First-principles data

| crystal | symmetry | theory | remark | result |
|---|---|---|---|---|
| orthorhombic InLaNi | Pnma, no. 62 | r2SCAN meta-GGA | - | theoretical band gap 0.00 eV |
| Ni2PtAl3 | P-3m1 | r2SCAN meta-GGA | - | wavelength (dip in reflectance) 610 nm; reflectance (dip in reflectance) 33 % |
| trigonal CdCl6TlTm | P-31c, no. 163 | r2SCAN+rVV10 shifted to the HSE06 gap | 4f levels left out | onset of direct absorption at 1 per μm 4.99 eV; theoretical onset above band gap 0.27 eV; onset of direct absorption at 10 per μm 5.82 eV; direct absorption at 589 nm 0.00 per μm; efficiency of an ideal solar cell 0.5 μm thick by direct absorption 0.0 % |
| rhombohedral Sb3Te | R-3m, no. 166 | r2SCAN+rVV10 | - | permittivity at 633 nm (ε1) -37; permittivity at 633 nm (ε2) 11 |
| tetragonal Bi4Ca2Ga | I4/mmm, no. 139 | r2SCAN+rVV10 | metallic, and in good metals electrons carry most of the heat | bulk over shear modulus 2.28; longitudinal sound speed 3.02 km/s; transverse sound speed 1.59 km/s; mean sound speed 1.78 km/s; Debye temperature 169 K; minimum lattice thermal conductivity 0.35 W/(m K) |
| ScRhGaAl4 | P4/mmm | r2SCAN meta-GGA | - | resistivity times mean free path along worst axis 21.1 ×10⁻¹⁶ Ω m² |
| tetragonal Fe5Pt | P4/mmm, no. 123 | r2SCAN meta-GGA | - | colour CIELAB (L*) 81; colour CIELAB (a*) 2; colour CIELAB (b*) 5; colour CIELAB (C*) 6 |
| monoclinic Ga4Sr3Zn7 | C2/m, no. 12 | r2SCAN meta-GGA | - | plasma frequency 4.16 eV; rms Fermi velocity 6.26 ×10⁵ m/s; resistivity times mean free path 18.7 ×10⁻¹⁶ Ω m²; lowest plasma frequency 3.78 eV; highest plasma frequency 4.75 eV; resistivity times mean free path along best axis 14.2 ×10⁻¹⁶ Ω m² |
| monoclinic CH5O3P | P2_1/c, no. 14 | r2SCAN+rVV10 | - | electrons per atom (filled shells, C 2p) 3.6; band centre from the valence band top (filled shells, C 2p) -3.02 eV; electrons per atom (filled shells, H 1s) 0.6; band centre from the valence band top (filled shells, H 1s) -5.45 eV; electrons per atom (filled shells, P 3p) 1.4; band centre from the valence band top (filled shells, P 3p) -5.32 eV |
| CeAc3N4 | Pmn21 | r2SCAN meta-GGA | - | mean Bader basin volume (Ce) 20.0 Å³; mean Bader basin volume (Ac) 23.5 Å³; mean Bader basin volume (N) 17.9 Å³ |
| monoclinic Bi2MgMnO6 | P2_1/c, no. 14 | r2SCAN+U | - | field gradient Vzz (Bi) -10.3 ×10²¹ V/m²; field gradient's asymmetry (Bi) 0.78; quadrupole coupling size (Bi) 105 MHz; highest NQR line (Bi) 16.7 MHz; field gradient Vzz (Mg) 0.39 ×10²¹ V/m²; field gradient's asymmetry (Mg) 0.78 |
| monoclinic CaO6Sr2Te | P2_1/c, no. 14 | r2SCAN meta-GGA | - | electron mass (along b) 0.52 m_e; electron mass (at 20° from the normal to the bc plane) 0.56 m_e; electron mass (at 20° from c) 0.57 m_e |
| L21 AlNbRu2 | - | r2SCAN meta-GGA | - | mean Bader charge (Ru) -1.58 e; mean Bader charge (Nb) 1.36 e; mean Bader charge (Al) 1.80 e |
| eta-carbide CMn3Mo3 | - | r2SCAN meta-GGA | - | mean Bader charge (Mo) 0.53 e; mean Bader charge (Mn) 0.01 e; mean Bader charge (C) -1.62 e |
| monoclinic BeO6P2 | P2_1/c, no. 14 | r2SCAN meta-GGA | - | mean Bader charge (Be) 1.78 e; mean Bader charge (P) 3.91 e; mean Bader charge (O) -1.60 e |
| Y6RuGa2 | P-62m | r2SCAN meta-GGA | - | mean Bader charge (Y) 1.35 e; mean Bader charge (Ru) -3.39 e; mean Bader charge (Ga) -2.36 e |